Formula; Symmetry; System; Method; Remark; Energy of substitution [eV]
TiCoSi; P-62m; Cd substituting for Co, 1 in 9; SevenNet-l3i5 (machine-learned potential); -; 2.01
cobalt aluminum germanide (Co4Al3Ge); Pmmm; Mn_Co (next to 8 Al), substituted fraction x = 1/16; MACE-MPA-0 (machine-learned potential); -; 0.72
Hf-Ni-Cu-In compound HfNiCuIn; P-3m1; Nb_Hf, substituted fraction x = 1/8; r²SCAN; -; 0.96
W3MoS5Te3; P3m1; Sb_Te (site 1 of 3), substituted fraction x = 1/9; optB88-vdW; doubtful: it includes the strain energy of another functional's geometry; 0.84
RbGaCr2O8; C2/m; Ca substituting for Rb, 1 in 4; HSE; doubtful: it includes the strain energy of another functional's geometry; -1.57
L12 Fe3Pt; Pm-3m; In_Fe, substituted fraction x = 1/24; SevenNet-0 (machine-learned potential); -; 0.83
hexagonal Ge2Bi2Te5; P-3m1; As_Te (next to 3 Bi and 3 Ge), substituted fraction x = 1/20; DFT-LDA; doubtful: it includes the strain energy of another functional's geometry; 0.64
Nb4W2Mo3; P-3m1; Zr substituting for Nb (14-fold site), 1 in 16; PET-OMat-S (machine-learned potential); -; 0.41
Cu2GeS3; Imm2; As_S (next to 3 Cu and 1 Ge), substituted fraction x = 1/15; HSE; -; 1.76
ZrSnS2Se2; P-1; Al_Sn, substituted fraction x = 1/4; MACE-MPA-0+D3(BJ) (machine-learned potential); -; -0.66
Ca-In-Sn compound Ca2In8Sn; Cmmm; Hf_Ca, substituted fraction x = 1/6; r²SCAN; -; 1.24
La4Ge2As; I-42d; Sb_As, substituted fraction x = 1/4; r2SCAN+SOC; doubtful: it includes the strain energy of another functional's geometry; 0.58
indium gallium aluminum antimonide (In2Ga3Al3Sb8); P1; Sn_Sb (site 6 of 8), substituted fraction x = 1/16; MACE-MPA-0 (machine-learned potential); -; 0.53
barium scandium iridium oxide (Ba2ScIrO6); Fm-3m; C_O, substituted fraction x = 1/18; r²SCAN; -; 5.13
LaCu2GeSi; I4mm; Sb_Si, substituted fraction x = 1/5; SevenNet-l3i5 (machine-learned potential); -; 0.15
β-KP2SbSe6; P21; Ba substituting for K, 1 in 4; r²SCAN; -; -1.48
Mo3VS3Se5; P3m1; Sb_Se (site 4 of 5), substituted fraction x = 1/15; r2SCAN+D3(BJ); -; 2.19
strontium lutetium oxide (Sr3Lu4O9); R3; Zr_Lu (site 3 of 4), substituted fraction x = 1/8; WC; doubtful: it includes the strain energy of another functional's geometry; 1.21
cerium cobalt silicide (CeCoSi2); Cmcm; Ga_Si (3-fold site), substituted fraction x = 1/16; PET-OMat-S (machine-learned potential); -; 0.54
sodium cobalt tin oxide (Na2CoSnO4); P2/m; Pb_Sn, substituted fraction x = 1/4; r2SCAN+rVV10; -; 2.68
chalcopyrite CuInS2; I-42d; Ag substituting for In, 1 in 8; DFT-LDA; doubtful: it includes the strain energy of another functional's geometry; 1.54
Rh-Ga compound Rh3Ga5; P-1; Al_Ga (site 2 of 5), substituted fraction x = 1/20; GGA-PBEsol; -; -0.45
chalcopyrite AgGaTe2; -; Mo_Ag, substituted fraction x = 1/8; r2SCAN+rVV10; -; 3.13
211 MAX phase Nb2AlC; -; Ru_Al, substituted fraction x = 1/8; HSE; doubtful: it includes the strain energy of another functional's geometry; 1.59